formula, symmetry, system, theory, remark, result
Mo3Rh, "Immm, No. 71", -, HSE06, -, calculated electronic band gap 0.00 eV
InGaY4Sb6, "Cm, No. 8", -, MACE-MPA-0 (machine-learned potential), -, lowest zone-center optical phonon frequency (negative if imaginary) 35.84 cm^-1
W3Ge4, "I4/mmm, No. 139", -, TM, -, formation energy -0.10 eV atom⁻¹
CrC2, "P6/mmm, No. 191", on the lattice of CrB2, PBEsol, -, lowest zone-center optical phonon frequency (negative if imaginary) -473.3 cm^-1
Ba2Ga4TeSe7, "Pm, No. 6", -, HSE06, -, calculated electronic band gap 2.44 eV
BaPt2As, "I-42d, No. 122", -3% uniaxial strain along [110], PBEsol, -, E_strained − E_unstrained 2.483 meV per atom; uniaxial stress σ (positive in tension) -0.973 GPa
CoBi2O6, "P-31m, No. 162", +2.4% uniaxial strain along [0001], HSE06, doubtful, calculated electronic band gap 1.14 eV
MgYAu2Cd2, P-3m1, +1.5% biaxial strain in the (0001) plane, LDA, without LO-TO splitting, top zone-centre optical mode 277 cm^-1
BaGa2O4, "Ama2, No. 40", -, r2SCAN, -, formation energy -2.44 eV atom⁻¹
GaPOS3, "P1, No. 1", +1.2% uniaxial strain along [001], SevenNet-0 (machine-learned potential), -, average volume per atom 21.8 A^3/atom
GaAl2P3, "Imm2, No. 44", -, PBEsol, -, lowest zone-center optical phonon frequency (negative if imaginary) 111.7 cm^-1; orientation-averaged phonon thermal conductivity at 300 K 38.86 W/m-K; average lattice thermal conductivity of the isotopically pure crystal at 300 K 39.71 W/m-K
MnPt5, "Cmmm, No. 65", -, PBEsol+SOC, -, N(E) within ~0.2 eV of E_F 1.048 states/eV per atom; maximum spin magnetic moment on a single atom 3.698 Bohr magnetons; largest magnitude of the atomic orbital moment μ_L 0.030 Bohr magnetons